Simulation summary

Within GGA-PBE, the (100) surface of LaZnSbO [P4/nmm] (8.5 Å film) is found to have an electron affinity χ of 2.49 eV.

Within GGA-PBE, the (010) surface of Ga2AlP2As [Imm2] (5.9 Å film) is found to have an electron affinity χ of 5.13 eV.

the ordered SnSe0.5Te0.5 (11-20) surface [#166] (8.7 Å film) was studied in r²SCAN, where its electron affinity χ equals 3.82 eV.

Within GGA-PBE, the (11-20) surface of CdS [P63/mmc] (15.3 Å film) is found to have an electron affinity χ of 4.95 eV. Measurements on CdS (P63mc) find an electron affinity of 4.5 eV (n-type).

The (010) surface of NaNO2 [Imm2] (13.5 Å film) was studied in HSE06@PBE, where its electron affinity χ equals 3.71 eV.

the m-zirconium dioxide (001) surface (5.2 Å film) was studied in HSE06@PBE, where its electron affinity χ equals 2.46 eV. In experiments on ZrO2 (phase not stated), the electron affinity is 2.07 eV.

Within GGA-PBEsol, the CaCuP (11-20) surface [#194] (4.0 Å film) is found to have an electron affinity χ of 2.90 eV.

A 2D sheet of InGa5Te6 [#8] (1 layer) was studied in r2SCAN+D3(BJ), where its electron affinity χ equals 3.70 eV.